atomic H adsorbed on Ni-terminated δ-Ni2Si(100) (axes b < a < c) precovered with 3.8 SiCl per nm², 1.05 nm² cell
functional: rev-vdW-DF2
shortest bond from adsorbate H to surface Ni: 1.63 Å